Simulation summary

With DFT (PBEsol), we obtain for AuCuSn2 in Imm2 a density of states within about 0.2 eV of the Fermi energy of 0.338 states/eV per atom.
With DFT (PBEsol), we obtain for BaMgOS in Cmcm (remark: without LO-TO splitting) a highest optical phonon frequency at Γ of 662 cm-1.